DFT results

Cu2ZnSiS2Te2 (Fmm2), Cl substituting for S, 1 in 8 by r2SCAN => net spin magnetization integrated over the cell 1 μB, largest local magnetic moment (spin contribution) 0.215 μB